{"compound": "Zr3TaC2N2", "space_group": "R-3m, #166", "system": "neutral nitrogen on the carbon site, 32-atom cell, from the pure elements", "method": "PET-MAD-S 1.6 (machine-learned potential)", "defect formation energy [eV]": -1.27}
{"compound": "La2Au4GaGe3", "space_group": "C222, #21", "method": "r2SCAN", "density of states within about 0.4 eV of the Fermi level [states/eV per atom]": 0.342}
{"compound": "Nb2C", "space_group": "Pnma, #62", "method": "r2SCAN", "bulk modulus [GPa]": 238}
{"compound": "Pt3Se4", "space_group": "I4_1/amd, #141", "system": "nickel substituting for platinum (6-fold site), 1 in 12", "method": "HISS", "density of states within about 0.4 eV of the Fermi level [states/eV per atom]": 0.192}
{"compound": "Ti2MoRu", "space_group": "P4/mmm, #123", "system": "neutral carbon interstitial, 32-atom cell", "method": "HSE06", "density of states within about 0.4 eV of the Fermi level [states/eV per atom]": 0.588}
{"compound": "PbSnO3 (11-20)", "space_group": "R-3, #148", "system": "10.9 Å film", "method": "HSE06", "ionization potential [eV]": 6.93}
{"compound": "Ca2Pt4Ga3Al", "space_group": "P-4m2, #115", "system": "neutral platinum vacancy (site 3 of 3), 30-atom cell", "method": "HSE06", "density of states within about 0.4 eV of the Fermi level [states/eV per atom]": 0.362}
{"compound": "AuCu5Ga2", "space_group": "I4/mmm", "system": "neutral Cu-on-Ga antisite, 32-atom cell, from the pure elements", "method": "r2SCAN", "defect formation energy [eV]": 0.26}
{"compound": "CaAgZnSi2", "space_group": "I-4m2", "system": "neutral Ag interstitial, 25-atom cell, from the pure elements", "method": "PBEsol+D3(BJ)", "remark": "doubtful: it includes the strain energy of another functional's geometry", "defect formation energy [eV]": 1.82}
{"compound": "TiTa4Mn5", "space_group": "P4/mmm, #123", "method": "r2SCAN", "density of states within about 0.2 eV of the Fermi level [states/eV per atom]": 0.540, "shear modulus (Hill average) [GPa]": 114.3, "Young's modulus (Hill average) [GPa]": 295.7, "elastic constant C11 [GPa]": 470.2, "elastic constant C12 [GPa]": 125.6, "elastic constant C13 [GPa]": 122.1}
{"compound": "SrRuO3", "space_group": "Imma, #74", "method": "SCAN", "remark": "doubtful", "energy of formation [eV per atom]": -2.04}
{"compound": "Ba2DySbO6", "space_group": "Fm-3m", "method": "PBEsol", "energy of formation [eV per atom]": -2.77}
{"compound": "Fr2TlAlF6", "space_group": "Fm-3m", "method": "PBEsol", "lowest optical phonon at the zone centre (negative if imaginary) [cm⁻¹]": 49.88}
{"compound": "Hf3Ir5B2", "space_group": "P4/mbm, #127", "system": "iron substituting for iridium (4-fold site), 1 in 20", "method": "r2SCAN+rVV10", "density of states within about 0.4 eV of the Fermi level [states/eV per atom]": 0.277}
{"compound": "BaCa3Se4", "space_group": "P63/mmc", "system": "neutral Se vacancy (next to 3 Ba and 3 Ca), 48-atom cell, from the pure elements", "method": "HSE06", "remark": "doubtful: it includes the strain energy of another functional's geometry", "defect formation energy [eV]": 4.87}
{"compound": "Sn3Si2C", "space_group": "Cm, #8", "method": "r2SCAN", "density of states within about 0.4 eV of the Fermi level [states/eV per atom]": 0.389}
{"compound": "LaPd2Au (001)", "space_group": "Pmma, #51", "system": "6.8 Å film", "method": "r2SCAN", "work function [eV]": 3.75}
{"compound": "Au6Si", "space_group": "P4/mmm, #123", "system": "platinum substituting for gold (site 2 of 3), 1 in 24", "method": "PET-OMAD-S (machine-learned potential)", "substitution energy [eV]": 0.30}
{"compound": "Pt2GaSi (001)", "space_group": "P2_1/m, #11", "system": "12.5 Å film", "method": "LDA", "density of states within about 0.2 eV of the Fermi level [states/eV per atom]": 0.333}
{"compound": "Sc2Te3", "space_group": "C2/c", "experiment": "Sc2Te3 (phase not stated): density = 5.29 g/cm³", "method": "HSE06", "lattice constant a [Å]": 7.240, "lattice constant b [Å]": 12.40, "lattice constant c [Å]": 7.112, "density [g/cm³]": 5.217, "mean distance to the nearest neighbour [Å]": 2.891, "β of the conventional cell [°]": 109.5}
{"compound": "Pb4SSe2Te", "space_group": "P2/m, #10", "method": "r2SCAN", "lattice constant a [Å]": 7.621, "lattice constant b [Å]": 4.403, "lattice constant c [Å]": 7.624}
{"compound": "MgZrCu4", "space_group": "F-43m, #216", "system": "neutral magnesium on the zirconium site, 24-atom cell", "method": "r2SCAN", "mean outward shift of the defect site's first shell of neighbours [Å]": -0.004, "largest shift of a host atom [Å]": 0.078}
{"compound": "Pd6NiAg", "space_group": "P4/mmm, #123", "system": "neutral palladium vacancy (next to 4 Ni and 8 Pd), 32-atom cell, from the pure elements", "method": "PBEsol", "defect formation energy [eV]": 1.30}
{"compound": "InAlGaP2As", "space_group": "C2, #5", "method": "SOGGA", "energy of formation [eV per atom]": -0.29}
{"compound": "HfSn2PtS8", "space_group": "C2/m, #12", "system": "indium substituting for tin, 1 in 4", "method": "HSE06", "remark": "doubtful: the run may have ended in a false, metastable or unconverged electronic or spin state", "computed widest gap near the Fermi level [eV]": 1.294}
{"compound": "Co2WSi3", "space_group": "P-4m2, #115", "system": "molybdenum substituting for tungsten, 1 in 4", "method": "HSE06", "computed widest gap near the Fermi level [eV]": 0.527, "computed gap between filled and empty levels [eV]": 0.527}
{"compound": "Zr2VCo3", "space_group": "P6_3/mmc, #194", "method": "HSE06", "computed band gap [eV]": 0.00}
{"compound": "Ti4VCrN6", "space_group": "C2/m, #12", "method": "PBEsol", "remark": "doubtful", "density of states within about 0.4 eV of the Fermi level [states/eV per atom]": 0.510, "spin polarisation near the Fermi level [%]": -0.94, "largest spin moment on one atom [μB]": 1.792}
{"compound": "rocksalt ZnO", "space_group": "Fm-3m, #225", "system": "vanadium substituting for zinc, 12.5% V", "experiment": "undoped ZnO (adamantine, P63mc): band gap = 3.3 eV (300 K)", "method": "r2SCANh", "remark": "doubtful: the run may have ended in a false, metastable or unconverged electronic or spin state", "computed widest gap near the Fermi level [eV]": 2.340, "computed gap between filled and empty levels [eV]": 0.000}
{"compound": "IrIn6Se2S", "space_group": "P1, #1", "system": "tin substituting for indium (site 6 of 6), 3.33% Sn", "method": "HSE06", "density of states within about 0.4 eV of the Fermi level [states/eV per atom]": 0.159}
{"compound": "Mo2S2SeTe", "space_group": "C2/m, #12", "system": "free-standing 2D crystal, 3 layers", "method": "r2SCAN+rVV10", "remark": "doubtful", "electron affinity [eV]": 3.90}
{"compound": "CoAuAgSn2 (11-20)", "space_group": "P3m1, #156", "system": "8.7 Å film", "method": "r2SCAN", "mean distance to the nearest neighbour [Å]": 2.709, "distance between the film's outermost nuclei [Å]": 7.752, "shortest distance between two atoms [Å]": 2.630}